{"formula": "orthorhombic In₂Ga₂SbP₃", "sg": "Cmm2", "case": "strained +5.4% in shear between [100] and [010]", "xc": "LDA (VWN)", "calculated band gap [eV]": 0.00}
{"formula": "cubic ordered Cd₀.₇₅Zn₀.₂₅Se", "sg": "P4̄3m", "xc": "DFT-PBEsol", "lowest optical phonon at the zone centre (negative if imaginary) [cm⁻¹]": 41.15}
{"formula": "tetragonal potassium lanthanum zirconium selenide (KLaZr₂Se₆)", "sg": "P4/mmm", "case": "P = 3 GPa", "xc": "DFT-r2SCAN", "calculated smallest direct gap [eV]": 0.608}
{"formula": "trigonal WSeTe", "sg": "P3̄m1", "case": "(0001) biaxial strain, ε = -1%", "xc": "r2SCAN+D3(BJ)", "strain normal to the (0001) plane [%]": 0.432}
{"formula": "zinc-blende indium bismuthide", "xc": "DFT-r2SCAN", "remark": "doubtful: it includes the strain energy of another functional's geometry", "energy relative to the Immm structure [meV/atom]": -94.11}
{"formula": "tetragonal ordered Sn₀.₁Si₀.₄Ge₀.₅", "sg": "I4̄m2", "case": "(001) biaxial strain, ε = -1.5%", "xc": "DFT-HSE06", "remark": "doubtful: the step to a band edge, which was taken from another method's bands, may not hold here", "calculated smallest direct gap [eV]": 0.940}
{"formula": "orthorhombic hafnium tantalum zirconium silicide (HfTa₂ZrSi₄)", "sg": "Pmm2", "case": "(001) biaxial strain, ε = +1%", "xc": "SCAN", "calculated band gap [eV]": 0.00}
{"formula": "trigonal chromium niobium carbide (Cr₂Nb₄C₃)", "sg": "P3̄m1", "xc": "DFT-PBE", "density [g/cm³]": 7.378, "mean distance to the nearest neighbour [Å]": 2.103, "lattice constant a [Å]": 3.062, "lattice constant c [Å]": 14.18, "mean distance from the Cr site to its 3 nearest neighbours [Å]": 2.011}
{"formula": "WMoO6", "sg": "Fm-3m", "case": "-0.5% uniaxial strain along [111]", "xc": "DFT-PBE", "energy relative to the unstrained cell [meV/atom]": 0.197, "uniaxial stress, positive in tension [GPa]": -0.906}
{"formula": "rhombohedral Ni₃SeO₆", "sg": "R3", "case": "(101̄0)-plane biaxial strain: +1%, cell clamped out of plane", "xc": "PET-OMat-S (machine-learned potential)", "remark": "not the ground state", "energy relative to the unstrained cell [meV/atom]": 2.188, "mean in-plane stress, positive in tension [GPa]": 3.420}
{"formula": "Ta3NbS7Se", "sg": "P3m1", "case": "-3% biaxial strain in the (0001) plane", "xc": "r2SCAN+SOC", "calculated band gap [eV]": 0.00}
{"formula": "bcc molybdenum", "xc": "DFT-PBE", "bulk modulus [GPa]": 262, "experiment": "bulk modulus = 272.5 GPa (bcc)"}